Simulation summary

Q: What does ωB97X-D3(BJ) give for the gas-phase protonolysis TS for TiBr4 + H2O2 → Ti(OOH)Br3 + HBr (reaction path with 2S+1 = 1)?
A: The forming H–Br bond length is 1.66 Å and the Mayer bond order between the bond-forming H and Br atoms is 0.57.

Q: What does vdW-DF2 give for H2S/Ir(111), clean surface (molecular adsorbate, areal density 0.98 nm⁻²) (remark: at best metastable, as a reacted form is lower in r2SCAN+rVV10)?
A: The closest bonding distance of adsorbate S to surface Ir is 2.43 Å.

Task: estimate the r2SCAN result for an O atom (bonded to 2 In and 1 Ga; to 2 In and 2 Ga without the defect; 3.91 Å from the defect) at interstitial H (charge +1; as a hydroxyl; nearest metals In at 2.7 Å, In at 2.7 Å, Ga at 2.8 Å, In at 2.8 Å and In at 2.9 Å) in a-In-Ga-O (cation ratio In:Ga = 1:1) (remark: not checked against measurements; a learned potential made the glass; includes a lasting rearrangement of the glass; without the cell's charged background, about 0.2 eV higher per unit of positive charge; with the core hole its sign may differ).
Answer: initial-state O 1s core-level shift (CLS) from the mean O binding energy in the defect-free film -0.04 eV and O 1s binding energy shift in the initial-state approximation, relative to the same atom without the defect -0.08 eV

Q: What does r2SCAN give for an O atom (bonded to 4 In; 2.75 Å from the defect) at an O vacancy (charge 0; the missing O was bonded to 4 In; nearest metals In at 1.8 Å, In at 2.2 Å, In at 2.9 Å, In at 3.0 Å and In at 3.1 Å) in amorphous-phase In2O3 (remark: such values missed their lab check; a learned potential made the glass; it may ionize in a larger cell; includes a lasting rearrangement of the glass)?
A: The C_Q (e²qQ/h) of ¹⁷O is -1.68 MHz and the asymmetry parameter of the nuclear quadrupole interaction is 0.41.